Computed values

## ZrAsS in Immm
r2SCAN results
smallest arsenic–arsenic separation d_min: 2.42 angstrom
first-neighbor distance r(Zr–S): 2.60 angstrom

## ScHf3Te8 in R-3m
r2SCAN+rVV10 results
unscreened plasma frequency: 2.53 eV
r.m.s. Fermi speed: 5.87 ×10⁵ m/s
figure of merit ρ_0λ: 47.6 ×10⁻¹⁶ Ω m²
lowest Drude plasma frequency: 1.67 eV
largest principal value of ω_p: 2.87 eV
product of resistivity and electron mean free path along the most favourable axis: 38.0 ×10⁻¹⁶ Ω m²

## SrZnSn₃ in No. 107
r2SCAN results
product of resistivity and electron mean free path along the least favourable axis: 73.7 ×10⁻¹⁶ Ω m²

## Ta4Nb3Au2 in C2/m
r2SCAN results
first-neighbor distance r(Ta–Nb): 2.78 angstrom
first-neighbor distance r(Nb–Au): 2.86 angstrom